{"compound": "Ba2PtAu3In4", "space_group": "P-4m2", "method": "DFT-r2SCAN", "calculated band gap including spin-orbit coupling [eV]": 0.00}
{"compound": "Ni3Ir3Ga2", "space_group": "Pmmm", "method": "DFT-r2SCAN", "calculated band gap including spin-orbit coupling [eV]": 0.00}
{"compound": "Hf2TcRu", "space_group": "Fm-3m", "method": "DFT-r2SCAN", "calculated band gap including spin-orbit coupling [eV]": 0.00}
{"compound": "Sc14HfAl", "space_group": "Amm2", "method": "DFT-r2SCAN", "calculated band gap including spin-orbit coupling [eV]": 0.00}
{"compound": "Cu2AgAu8", "space_group": "Cmmm", "method": "DFT-r2SCAN", "calculated band gap including spin-orbit coupling [eV]": 0.00}
{"compound": "PdRh2Te4", "space_group": "C2/m", "method": "DFT-r2SCAN", "calculated band gap including spin-orbit coupling [eV]": 0.00}
{"compound": "CdSnAsP", "space_group": "R3m", "method": "DFT-HSE06", "calculated band gap including spin-orbit coupling [eV]": 0.00}
{"compound": "Sc2IrGa8", "space_group": "P4/mmm", "method": "DFT-r2SCAN", "calculated band gap including spin-orbit coupling [eV]": 0.00}
{"compound": "Ta2Ru6C", "space_group": "Fm-3m", "method": "DFT-r2SCAN", "calculated band gap including spin-orbit coupling [eV]": 0.00}
{"compound": "Sc2CuAgSn2", "space_group": "P3m1", "method": "DFT-HSE06", "calculated band gap including spin-orbit coupling [eV]": 0.00}
{"compound": "CaMg4Au2", "space_group": "P42/mnm", "method": "DFT-r2SCAN", "calculated band gap including spin-orbit coupling [eV]": 0.00}
{"compound": "Sr2PtAu", "space_group": "Amm2", "method": "DFT-r2SCAN", "calculated band gap including spin-orbit coupling [eV]": 0.00}
{"compound": "Ni8Ir2Ga", "space_group": "C2/m", "method": "DFT-r2SCAN", "calculated band gap including spin-orbit coupling [eV]": 0.00}
{"compound": "Mn2AuSe4", "space_group": "C2/m", "method": "DFT-r2SCAN", "calculated band gap including spin-orbit coupling [eV]": 0.00}
{"compound": "Nb6IrAu", "space_group": "Pm-3", "method": "DFT-r2SCAN", "calculated band gap including spin-orbit coupling [eV]": 0.00}
{"compound": "MgHfGa6", "space_group": "P4/mmm", "method": "DFT-r2SCAN", "calculated band gap including spin-orbit coupling [eV]": 0.00}